Simulation summary

| Compound | Space group | System | Functional | Remark | Result |
|---|---|---|---|---|---|
| SiTi | Pnma, #62 | lithium diffusion via vacancies, replacing silicon, paired with a silicon vacancy, with b < c < a | r2SCAN | not checked against measurements | solute–vacancy binding enthalpy at 0 K (positive when the pair is bound) -0.03 eV |
| α-cristobalite SiO₂(101) slab bearing 4.9 single silanols (≡Si-OH) per square nanometer of surface | - | band of the O-H stretch of weakly hydrogen-bonded OH bonded to Si (the highest in wavenumber of 3 such; one mode per cell) at the reacting site after the step O-H* + HfI4 → O-HfI3* + HI, supercell cross-section 1.6 nm² | HSE06-D3(BJ) | the product may have lower forms | mean length of the bonds involved in the stretch 0.959 Å |
| 4H-SiC(11̄00) with an overlayer of SiO₂ | - | Si atom (bonded to 3 C at 1.89 to 1.97 Å and 1 Si at 2.59 Å; 1.9 Å from the defect's centre; 1.9 Å into the 4H-SiC from the interface) at a C vacancy (charge -2; 3.7 Å into the 4H-SiC from the interface) in a stack | HSE06 | one small model of the interface | IAO partial charge on Si in the ground state 0.55 e |
| GaN | P6₃mc, #186 | N PKA, WZ, PKA coordinated by 4 Ga, 192 atoms, 0 K, recoil ≈3° off a bond axis and toward that neighbor, 3° to a PKA→bonded neighbor vector, 71° to c, impact parameter b = 0.1 Å for Ga 1.9 Å downrange, single run, E_PKA = 29.7 eV | r2SCAN molecular dynamics | - | distance of the primary knock-on atom (PKA) from its initial position at 294.33 fs 4.31 Å; distance of the primary knock-on atom (PKA) from its initial position at 438.19 fs 4.50 Å |
| anatase (O₂Ti) | - | iron replacing titanium (FeTi), spin-polarized, total moment 4 μB at charge state +2 and 3 μB at charge state +1 | HISS | the same atoms are lower as another defect; the spin is unsure | mass-weighted displacement ΔQ between charge states +2 and +1 2.29 amu^½ Å; maximum displacement of any atom between the q = +2 and q = +1 geometries 0.21 Å |
| CdI2-type HfS₂ | - | sodium replacing hafnium (NaHf) | DD-RSH-CAM | a further charge may be stable | highest stable charge state 1 e; minimum stable charge q_min -3 e |
| rutile TiO2 with 1 Er for Ti and 1 F for O in 8 formula units | - | lowest arrangement found, stress-free, space group Cm, the ideal rutile cell's axes a ≤ b, single domain at 0 K and fixed strain | LDA | the same calculation in r2SCAN+rVV10 missed its lab check; functionals disagree on how polar it is; seems to include a switch that may be irreversible; the cell is polar, so this may be a frozen ferroelectric's response; undoped rutile TiO2 comes out much too soft | induced polarization ΔPb at 1 MV/cm (E ∥ b, polarity with the weaker response) 6.16 μC/cm²; energy storage density at 1 MV/cm along b, in the stiffer direction 3.02 J/cm³; P(1 MV/cm) − P(0) along the softer sense of b 16.95 μC/cm²; energy storage density at 1 MV/cm along b, in the softer direction 5.97 J/cm³ |
| amorphous Ga-Zn oxide (Ga:Zn = 2:1) | - | O atom (bonded to 2 Ga and 1 Zn; 3.59 Å from the defect) at an O vacancy (charge +2; the missing O was bonded to 2 Ga and 2 Zn; nearest metals Ga at 2.1 Å, Zn at 2.2 Å, Ga at 2.4 Å, Ga at 3.5 Å and Zn at 3.5 Å) | HSE06 on r2SCAN geometries | such values missed their lab check; a learned potential made the glass; includes a lasting rearrangement of the glass | ¹⁷O C_Q 5.47 MHz |
| oxygen vacancy complexed with nitrogen in the vicinity of the interface of amorphous Al₂O₃ with bixbyite-type In₂O₃(001) | - | 1.2 Å from interface 1 on the amorphous Al₂O₃ side | TASK | one site in one model; the passivant doesn't stay bonded at the defect; includes a wider rearrangement of the stack; the same calculation in HSE06 missed its lab check | +5/+4 ionization level above the VBM of bixbyite In₂O₃ 0.56 eV |
| MoSi₂(110)/w-Al₀.₈₆B₀.₁₄N(0001)/MoSi₂(110) heterostructure under short-circuit boundary conditions | - | 8 cation planes thick, ordered alloy with zigzag chains of the rarer cation, tetragonal MoSi2 strained to fit the film, abrupt single-domain model, planes counted from the interface that the polarization points away from | r2SCAN+rVV10 | not checked against measurements; an electrode reconstructed | out-of-plane polar off-centering of cations relative to anions in cation plane 7 0.55 Å; out-of-plane polar off-centering of cations relative to anions in cation plane 8 0.57 Å |
| V at the Σ5 (310)[001] symmetric tilt grain boundary in fcc Cu | - | one solute atom per 0.81 nm² | RPBE | only its sign in r2SCAN was checked against measurements | ΔW_sep per solute atom (Rice-Wang), as-cleaved solute site, negative for embrittlement 0.84 eV |
| amorphous In-Ga-O with In:Ga = 2:1 | - | O atom (bonded to 2 In and 1 Ga at 1.87 to 2.12 Å), pristine structure from quench run 3 | r2SCAN with semicore states | such values missed their lab check; a learned potential made the glass | ¹⁷O C_Q 4.91 MHz |
| amorphous indium gallium zinc oxide with an atomic ratio of In:Ga:Zn = 10:1:1 | - | O atom (bonded to 3 In; 2.84 Å from the defect) at an O vacancy (charge +2; the missing O was bonded to 4 In; nearest metals In at 2.1 Å, In at 2.4 Å, In at 2.4 Å, In at 2.7 Å and In at 3.6 Å) | r2SCAN | such values missed their lab check; a learned potential made the glass | ¹⁷O C_Q 4.50 MHz; electric field gradient asymmetry parameter 0.60 |
| gaseous PH2 | - | name: phosphorus dihydride | G0W0@ωB97X-D3(BJ)//ωB97X-D3(BJ) | not checked against measurements | binding energy of occupied level 1 counted down from the HOMO, degenerate levels counted once 9.9 eV; binding energy of occupied level 2 counted down from the HOMO, degenerate levels counted once 11.1 eV; binding energy of occupied level 3 counted down from the HOMO, degenerate levels counted once 11.7 eV; binding energy of occupied level 4 counted down from the HOMO, degenerate levels counted once 13.9 eV; binding energy of occupied level 5 counted down from the HOMO, degenerate levels counted once 20.0 eV; binding energy of occupied level 6 counted down from the HOMO, degenerate levels counted once 20.9 eV |
| amorphous Ga-Zn-O with Ga:Zn = 1:5 | - | O atom (bonded to 4 Zn; 2.49 Å from the defect) at an O vacancy holding one H (charge +1; as H on metal; the missing O was bonded to 1 Ga and 2 Zn; nearest metals Zn at 1.7 Å, Zn at 1.8 Å, Ga at 2.9 Å, Zn at 3.0 Å and Zn at 3.5 Å) | LAK on r2SCAN geometries | such values missed their lab check; a learned potential made the glass | ¹⁷O C_Q 3.60 MHz |
| MgO | Fm3̄m, #225 | zinc replacing magnesium (ZnMg), charge +1, spin 1/2, about D2h symmetry, nucleus: Mg with 6 O at 2.07 to 2.13 Å, 2.13 Å from the atom with the most spin, mean of 4 alike | r2SCAN on HSE06 geometries | - | site spin magnetisation (Voronoi-cell integration) -0.003 electrons |